{"formula": "Ni2Te", "sg": "Cmcm", "xc": "r²SCAN+rVV10", "volumetric mass density [g cm⁻³]": 7.79, "energy above the convex hull of competing phases [meV/atom]": 65, "cohesion energy [eV per atom]": 4.18, "N(EF) [per eV per atom]": 0.69}